formula & symmetry & case & theory & remark & result \\
\hline
amorphous InZnO_x (In/Zn = 1/1) & - & O atom (bonded to 2 In and 1 Zn at 1.97 to 2.08 Å), quenched structure 5, no defects & LAK on r²SCAN geometries & such values missed their lab check; a learned potential made the glass & quadrupole coupling C_Q of ¹⁷O 2.46 MHz \\
gas-phase dissociative electron attachment e⁻ + Cr(CO)4(PMe3) → Cr(CO)4⁻ + PMe3 & - & - & r²SCAN-D4//ωB97X-D3(BJ) & not checked against measurements & thermochemical threshold energy at 0 K 0.02 eV \\
amorphous SiO2 between W(110) electrodes with 1.8 more O per nm² & - & O atom (bonded to 2 Si at 1.61 to 1.67 Å with an angle of 126°; 2.4 Å from the defect's centre; 3.4 Å into the amorphous SiO2 from the electrode's outer plane) at an O vacancy (1.7 Å into the amorphous SiO2 from the electrode's outer plane) in a stack & LAK ΔSCF on r²SCAN geometries & atoms' shifts narrowly missed their lab check; one small model of the interface; the stack has a lower, rebuilt form; the shift's zero is unsure by a few tenths of an eV & core-level O 1s binding-energy shift (relative to the mean line 3 to 5.5 Å from the metal in the amorphous SiO2 without the defect) -0.72 eV \\
amorphous phase of HfAl$_{2}$O$_{5}$ & - & one Ar atom, at one cell's bottleneck, in a ring of 4 Al, 2 Hf and 6 O atoms, centred 1.37 Å from the nearest atom of the undisturbed glass, closest contact Ar to Al 2.30 Å & r²SCAN+rVV10 & not checked against measurements; a learned potential made the glass; bonds of the glass change; the top is approximate, as no saddle converged & barrier to permeation (highest point of the easiest path through the glass, relative to the free gas) 5.24 eV; barrier to diffusion (highest point of the easiest path through the glass, relative to the lowest site) 3.79 eV; zero-point correction to the barrier to permeation 0.04 eV \\
hexagonal lanthanum oxide & P$\bar{3}$m1 & N$_\text{O}$–Hf$_\text{La}$, charge -2, at a 4-fold site of O, C1 but nearly Cs symmetry, local vibrational mode: the 2nd highest of 2, mainly a stretch of Hf-N & PBEsol at r²SCAN's lattice & its lab check passed, but had no case like this; may lie within the host's longitudinal optical band & harmonic wavenumber 550 cm-1 \\
Ge(100)-(2×1):H (one H per dimer atom) with 1.6 O per nm² adsorbed & - & removal of one surface atom as GeO(g), surface unit cell of 1.28 nm² & r²SCAN+rVV10 & not checked against measurements; a rebuilt layer, which a real surface needn't reach; an upper bound & removal energy (at the easiest site found, with any ligands taken from the surface) 3.89 eV \\
reaction Ir(C2H4)2(acac)(g) + 7 NH3(g) → Ir(s) + 7 HCN(g) + 2 CO(g) + 29/2 H2(g) & - & acac: acetylacetonate & rev-vdW-DF2 & this method missed its lab check, putting depositions too far uphill & electronic reaction energy 17.46 eV; reaction free energy with each gas at 1 bar (200 °C) 4.17 eV; reaction free energy with each gas at 1 bar (300 °C) 2.11 eV; reaction free energy with each gas at 1 bar (400 °C) 0.01 eV \\
diamond cubic Si & Fd-3m & Sn on Si's site next to interstitial Ni, charge +1, spin 1/2, about Cs symmetry, nucleus: Ni with 5 Si at 2.26 to 2.38 Å and 1 Sn at 2.52 Å, part of the defect and with the most spin & HSE06 & transition-metal guests' couplings missed their lab check; sensitive to the k-mesh; the orbital term is left out, and may be large & axial ⁶¹Ni hyperfine coupling b (A∥ = a + 2b) 44.6 MHz \\
In-Ga-Zn oxide (amorphous, 1:3:6 metal atomic ratio) & - & O atom (of those within 4 Å) whose 1s level changes most at an O vacancy holding two H (charge 0) & HSE06 on r²SCAN geometries & such values missed their lab check; a learned potential made the glass; some sites include a lasting rearrangement of the glass & size of the quadrupole coupling C_Q of ¹⁷O (mean over 8 sites) 4.21 MHz; size of the quadrupole coupling C_Q of ¹⁷O (lowest of 8 sites) 2.50 MHz; size of the quadrupole coupling C_Q of ¹⁷O (highest of 8 sites) 6.13 MHz; scatter (1σ) of the size of the quadrupole coupling C_Q of ¹⁷O (over 8 sites) 1.30 MHz \\
gaseous AlH3(SMe2) & - & name: (dimethyl sulfide)trihydridoaluminium & G0W0@ωB97X-D3(BJ)//ωB97X-D3(BJ) & not checked against measurements & binding energy of occupied level 8 (counted from the highest, with levels of like energy grouped) 16.3 eV; binding energy of occupied level 9 (counted from the highest, with levels of like energy grouped) 16.5 eV; binding energy of occupied level 10 (counted from the highest, with levels of like energy grouped) 20.8 eV; binding energy of occupied level 11 (counted from the highest, with levels of like energy grouped) 23.8 eV; binding energy of occupied level 12 (counted from the highest, with levels of like energy grouped) 26.1 eV \\
4H-SiC & P63mc & Ga on Si's site next to a vacancy of C, 4H polytype, charge 0, spin 1/2, on the hexagonal site of Si and the quasi-cubic site of C, about Cs symmetry, nucleus: Si with 4 C at 1.88 to 1.91 Å, 3.05 Å from the atom with the most spin & PBEsol on HSE06 geometries & - & net spin on the atom (in its Voronoi cell) 0.017 electrons \\
scission of surface-bound Al(CH$_{3}$)F into surface-bound AlF and CH$_{3}$ on the Al/Ru termination of RuAl(110) & - & - & harmonic transition-state theory on optB88-vdW//rev-vdW-DF2 & the same calculation in rev-vdW-DF2 missed its lab check on barriers; no saddle, as the path falls straight to the products & log10 of the forward rate constant in s⁻¹ (200 °C) 12.2; log10 of the forward rate constant in s⁻¹ (300 °C) 12.2; log10 of the forward rate constant in s⁻¹ (400 °C) 12.2; log10 of the backward rate constant in s⁻¹ (300 °C, per site at unit coverages) 11.0 \\
gas-phase ligand exchange Ir(acac)(cod) + TiCl4 → Ir(cod)Cl + Ti(acac)Cl3 & - & acac: acetylacetonate, cod: 1,5-cyclooctadiene & PW6B95-D3(BJ)//ωB97X-D3(BJ) & not checked against measurements & transition-state enthalpy at 298 K (relative to the separated reactants, singlet path, step 1 of 2) -26.6 kJ/mol \\
Ti2N & P42/mnm & interstitial Ga & optB86b-vdW on r²SCAN geometries & not checked against measurements & solution energy (against bulk Ga) 3.65 eV \\
Si–N bond cleavage in SiF$_{3}$-N(CH$_{3}$)SiH$_{3}$ (a cluster model of SiCN) by H$_{3}$PO$_{4}$ in aqueous solution & - & with 3 extra explicit water molecules and 1 M etchant, via an associative route other than the lowest route identified & r²SCAN-D4/SMD//B3LYP-D4 & this method missed its lab check; rough, as a constrained structure stands in for a saddle; ωB97M-V's Si-N barriers are far below those from measured etch rates & Gibbs energy barrier at 25 °C (largest rise from the reactants or any minimum reached first) 43.2 kJ/mol \\
beta-Ga2O3 & C2/m & P on O's site, on the O site with 3 Ga neighbours at a mean 1.91 Å, net spin 1 μB at charge 0 and 0 μB at charge -1 & HISS & one charge is never the lowest (negative U); such values missed their lab check & vertical emission energy if radiative (electron capture at charge 0) 0.65 eV; vertical photoionization energy (electron release from charge -1) 3.10 eV \\
alpha-Al2O3 & R-3c & Zr on Al's site next to interstitial H, charge +1, spin 1/2, about C1 symmetry, nucleus: O with 3 Al at 1.85 to 1.98 Å, 1 Zr at 2.01 Å and 1 H at 2.07 Å, 2.07 Å from the atom with the most spin, mean of 2 alike & DD-PBE0 on HSE06 geometries & this charge is never the stable one & isotropic ¹⁷O hyperfine coupling a -7.90 MHz; axial ¹⁷O hyperfine coupling b (A∥ = a + 2b) -7.13 MHz; quadrupole coupling eQVzz/h of ¹⁷O 2.39 MHz; net spin on the atom (in its Voronoi cell) 0.036 electrons \\
Mn substituting for Si at the (101) twin boundary in MnP-type NiSi & - & 1.98 solute atoms per nm² & PBEsol & a lower structure may exist & magnetic moment of the Mn solute 3.59 μB \\
rutile germanium dioxide & P4$_{2}$/mnm & Mo hopping between interstitial positions, path: the lowest for long-range travel along one line, charge +2 & r²SCAN & not checked against measurements & migration barrier 1.88 eV \\
bare Ta(110) & - & Cl atom (in Cl4W; bonded to W, and to 3 Ta of the surface; one of 4 alike) of the adsorbed product of the step WCl5 → WCl4* + Cl*, coverage 0.81 per nm² & RPBE ΔSCF on r²SCAN+rVV10 geometries & its lab check passed, but had no case like this; the product may have lower forms & core-level Cl 2p3/2 binding energy (from the Fermi level, calibrated to one measured line) 200.21 eV \\
wurtzite aluminum nitride & - & Hf$_\text{Al}$–C$_\text{N}$, charge +1, spin 1/2, about C3v symmetry, nucleus: N with 4 Al at 1.90 to 1.95 Å, 5.09 Å from the atom with the most spin & HSE06 & - & principal ¹⁴N hyperfine value (smallest in size) 0.00 MHz; principal ¹⁴N hyperfine value (middle in size) 0.00 MHz; principal ¹⁴N hyperfine value (largest in size) 1.40 MHz; core-polarization part of the isotropic ¹⁴N hyperfine coupling -0.41 MHz \\
gas-phase HI activation by Pt(CH$_{3}$)$_{2}$(CO) through oxidative addition to yield PtH(CH$_{3}$)$_{2}$I(CO) & - & - & r²SCAN-D4 on a saddle from the learned potential OrbMol-v2 & not checked against measurements; DFT didn't confirm this saddle & transition-state electronic energy relative to the separated reactants (singlet path, step 2 of 2) -77.5 kJ/mol \\
rhombohedral lanthanum aluminate & R$\bar{3}$c & Hf$_\text{Al}$–Ca$_\text{La}$, most favourable atomic arrangement for each defect charge & HSEsol & rough, as the host's stress is far from linear; not checked against measurements & relaxation volume (charge +1, Fermi level at the valence band top) 13.8 Å³; relaxation volume (charge +1, Fermi level at the conduction band bottom) 12.0 Å³ \\
monoclinic HfO2 & P21/c & vacancy of O next to interstitial H, on the O site with 4 Hf neighbours at a mean 2.20 Å, net spin 1 μB at charge 0 and 0 μB at charge -1, in a metastable form at charge 0 & DD-r²SCAN & one charge is never the lowest (negative U); such values missed their lab check & relaxation energy (charge 0, from the geometry of charge -1) 1.67 eV; relaxation energy (charge -1, from the geometry of charge 0) 1.20 eV \\
β-Si$_{3}$N$_{4}$(0001) with 6.0 NH$_{2}$/nm² and 6.0 NH/nm² & - & those unreacted N-H bonds that were held in place (17 per cell) around the step Ru(chd)(CO)3 → Ru(chd)(CO)2* + CO (chd = 1,3-cyclohexadiene), 1.5 nm² supercell & finite-field PBEsol & not checked against measurements; the product may have lower forms; each bond is taken as a local mode & summed infrared intensity of their stretches (after the step, field normal to the surface) 149 km/mol \\
interstitial H near the interface of amorphous ZrO2 on amorphous Al2O3 & - & 0.3 Å into the amorphous Al2O3 from interface 2, bonded to 1 O at charge +1, bonded to 2 Zr at charge -1 & HSE06 & one site in one model; the H stays a proton, with its electrons on the stack's own atoms & net spin moment (charge state 0) 1 μB; length of the H atom's shortest bond, to O (charge state 0) 0.966 Å; intrinsic atomic orbital (IAO) charge of the H atom (charge state 0) 0.37 e; largest Hirshfeld spin of one atom, on Zr (charge state 0) 0.38 μB \\
H-covered GaN(000-1) & - & neutral Ca atom on Ga's site, H on three top atoms in four, 1.05 nm² cell & r²SCAN+rVV10 & this method missed its lab check; may include the trapping of the dopant's carrier; the polar slab has an unscreened field & segregation energy from the sixth atomic layer to the second atomic layer (negative if favourable) -0.89 eV \\
wurtzite ZnO doped with Ti (4.17% of cation sites), charge-compensated by cation vacancies (4.17% of cation sites) & - & stress-free, single Zn$_{44}$Ti$_{2}$O$_{48}$ special quasirandom structure, collective polarization reversal through the hexagonal-BN-like intermediate & LDA & the same calculation in r2SCAN+rVV10 missed its lab check; real films switch at far lower fields & intrinsic coercive field from the path's steepest slope (forward) 11.9 MV/cm; intrinsic coercive field from the path's steepest slope (backward) 11.9 MV/cm \\
surface reaction Si$_{2}$H$_{6}$_ad → SiH$_{3}$SiH$_{2}$_ad + H_ad on Si-terminated NbSi$_{2}$(10$\bar{1}$2) in the presence of 16.3 coadsorbed F per nm² & - & 1.53 nm² surface supercell & RPBE//rev-vdW-DF2 & the layer has a lower arrangement that the search missed; the surface itself rearranges; the layer rearranges into a higher form than its reference, and a lower one may exist; may include a further rebuilding of the surface; it binds differently on the clean surface & energy of the transition state less that on the clean surface, both relative to the gas 2.18 eV \\
4H-SiC (P63mc) with Mn on 6.25% of the C sites (3.0×10²¹ cm⁻³) & - & periodic array of neutral dopants, site beside 4 Si (hexagonal), at the undoped r2SCAN lattice, site symmetry m, no spin-orbit coupling & r²SCAN & not checked against measurements; another form is close in energy, and other methods may prefer it; the conduction band edge is ill-defined & shift on doping of the lowest level into which the conduction band edge splits (minority spin) -0.568 eV; spectral weight of the lowest level into which the conduction band edge splits (minority spin) 23 %; shift on doping of the second-lowest level into which the conduction band edge splits (minority spin) 0.158 eV; spectral weight of the second-lowest level into which the conduction band edge splits (minority spin) 21 %; shift on doping of the third-lowest level into which the conduction band edge splits (minority spin) 0.249 eV; spectral weight of the third-lowest level into which the conduction band edge splits (minority spin) 28 % \\
(0001) face of low quartz (α-SiO$_{2}$), terminated by geminal silanols at 9.7 per nm² & - & Cl atom (bonded to Si; one of 2 alike) of intact adsorbed SiCl2, coverage = 0.70/nm2 & HSE06 ΔSCF on r²SCAN+rVV10 geometries & not checked against measurements & core-level Cl 2p3/2 binding-energy shift (relative to Cl bonded to Si in gaseous SiCl2) -1.61 eV \\
an O vacancy with added H near the interface of amorphous La2O3 on amorphous SiO2 & - & 0.3 Å into the amorphous SiO2 from interface 1 & HSE06 & one site in one model; not checked against measurements & binding energy (positive if bound) relative to interstitial H 3.5 Å into the amorphous SiO2 (Fermi level at mid-gap of amorphous La2O3) 0.96 eV \\